Computed values

La$_2$PtO$_4$ (Cmce), absolute temperature 600 K by r2SCAN meta-GGA -> median heat-carrier speed in the most thermally conductive direction 2.1 km s⁻¹, median relaxation time of heat-carrying phonons along the highest-κ direction 3.3 ps
Sm$_4$N$_2$S$_3$ (C2/m), absolute temperature 300 K by r2SCAN meta-GGA -> median group velocity of heat-carrying phonons along the direction of lowest thermal conductivity 1.6 km s⁻¹, median relaxation time of heat-carrying phonons along the lowest-κ direction 23 ps
orthorhombic PdSe2 (Pbca), at 600 K by r2SCAN+rVV10 -> median heat-carrier speed in the most thermally conductive direction 2.0 km s⁻¹, median relaxation time of heat-carrying phonons along the highest-κ direction 7.2 ps
IrSF (R3m), at 600 K by r2SCAN+rVV10 -> median group velocity of heat-carrying phonons along the direction of lowest thermal conductivity 0.97 km s⁻¹, median relaxation time of heat-carrying phonons along the lowest-κ direction 26 ps
rhombohedral YOCl, absolute temperature 300 K by r2SCAN+rVV10 -> median heat-carrier speed in the most thermally conductive direction 2.7 km s⁻¹, median relaxation time of heat-carrying phonons along the highest-κ direction 14 ps
β-GaS (P6$_3$/mmc), absolute temperature 600 K by r2SCAN+rVV10 -> median group velocity of heat-carrying phonons along the direction of lowest thermal conductivity 1.2 km s⁻¹, median relaxation time of heat-carrying phonons along the lowest-κ direction 33 ps
Sr2TiO3F2 (P4/nmm), at 300 K by r2SCAN meta-GGA -> median heat-carrier speed in the most thermally conductive direction 2.3 km s⁻¹, median relaxation time of heat-carrying phonons along the highest-κ direction 1.7 ps
LiBeN (P2$_1$/c), absolute temperature 600 K by r2SCAN meta-GGA -> median group velocity of heat-carrying phonons along the direction of lowest thermal conductivity 3.1 km s⁻¹, median relaxation time of heat-carrying phonons along the lowest-κ direction 1.8 ps
KCrV$_2$O$_7$ (P2/c), absolute temperature 600 K by r2SCAN+U -> median group velocity of heat-carrying phonons along the direction of lowest thermal conductivity 1.3 km s⁻¹, median relaxation time of heat-carrying phonons along the lowest-κ direction 3.2 ps
Ge$_2$SiAs$_3$ (C2/m), absolute temperature 300 K by r2SCAN+rVV10 -> median heat-carrier speed in the most thermally conductive direction 2.0 km s⁻¹, median relaxation time of heat-carrying phonons along the highest-κ direction 41 ps
Sr$_2$TeI$_2$ (P-3m1), absolute temperature 300 K by r2SCAN+rVV10 -> median group velocity of heat-carrying phonons along the direction of lowest thermal conductivity 0.52 km s⁻¹, median relaxation time of heat-carrying phonons along the lowest-κ direction 20 ps
TaRu$_3$ (P-6m2), absolute temperature 300 K by r2SCAN meta-GGA -> median heat-carrier speed in the most thermally conductive direction 1.8 km s⁻¹, median relaxation time of heat-carrying phonons along the highest-κ direction 6.5 ps
NaCu$_2$O$_2$ (Pnma), absolute temperature 300 K by r2SCAN meta-GGA -> median group velocity of heat-carrying phonons along the direction of lowest thermal conductivity 1.5 km s⁻¹, median relaxation time of heat-carrying phonons along the lowest-κ direction 26 ps
CsAuS$_3$ (C2/c), absolute temperature 300 K by r2SCAN+rVV10 -> median heat-carrier speed in the most thermally conductive direction 1.2 km s⁻¹, median relaxation time of heat-carrying phonons along the highest-κ direction 4.2 ps
Bi$_4$MgTe$_7$ (P-3m1), absolute temperature 300 K by r2SCAN+rVV10 -> median heat-carrier speed in the most thermally conductive direction 0.97 km s⁻¹, median relaxation time of heat-carrying phonons along the highest-κ direction 16 ps
BaVO3Cl (Pnma), at 600 K by r2SCAN meta-GGA -> median heat-carrier speed in the most thermally conductive direction 3.6 km s⁻¹, median relaxation time of heat-carrying phonons along the highest-κ direction 0.36 ps